Calculated properties

Na(C2H5O2N)(NO3) (space group Cc) by r2SCAN meta-GGA → stiffness coefficient c44 9.2 GPa, stiffness coefficient c55 7.0 GPa, stiffness coefficient c66 8.3 GPa, stiffness coefficient c15 2.1 GPa, stiffness coefficient c25 -2.7 GPa, stiffness coefficient c35 -0.9 GPa
AuInSi2Te6 (space group C2/c) by r²SCAN+rVV10 → stiffness coefficient c46 1.3 GPa
TiV5P6O24 (space group P1) by r²SCAN+U → stiffness coefficient c24 -8.6 GPa, stiffness coefficient c25 1.8 GPa, stiffness coefficient c26 -16.5 GPa, stiffness coefficient c34 -8.2 GPa, stiffness coefficient c35 -16.2 GPa, stiffness coefficient c36 -3.5 GPa
GaCo3V2 (space group Cmmm) by r2SCAN meta-GGA → stiffness coefficient c44 147 GPa, stiffness coefficient c55 127 GPa, stiffness coefficient c66 77.5 GPa